r²SCAN+U+rVV10 run on Mn23 O50 V2 (space group C2/m) finished: net spin moment = 0.9 Bohr magnetons per atom
DFT-r2SCAN run on C3 Hg2 In1 Ti4 (space group P3m1) finished: net spin moment = 0.0 Bohr magnetons per atom